Calculated properties

GaSb, Sb-on-Ga antisite, lowest-energy configuration for each charge state; hybrid DFT (HSE06) (remark: a charge isn't stable at this strain; not checked against measurements); formation energy change ΔE_form of the defect in charge state 0 for a +1.5% hydrostatic change in cell volume: -120 meV; change in defect formation energy at +2% biaxial strain in the (001) plane for charge state 0: -205 meV
GaAs, Si-Cu pair (Si_As–Cu_Ga), lowest-energy configuration for each charge state; hybrid DFT (HSE06) (remark: the pair may not be bound; a charge isn't stable at this strain); ΔEf (q = -3, EF = E_VBM) at a hydrostatic volume change ΔV/V0 = +1.5%: 3 meV; formation energy relative to the unstrained crystal at +2% biaxial strain in the (001) plane, most stable orientation, defect charge -3, Fermi energy at the valence band edge: -424 meV; E_form(ε = -1%) − E_form(ε = 0), uniaxial σ ∥ [110], q = -3, EF = EV, lowest-energy orientation: -183 meV; E_form(ε = +1%) − E_form(ε = 0), uniaxial σ ∥ [110], q = -3, EF = EV, lowest-energy orientation: -103 meV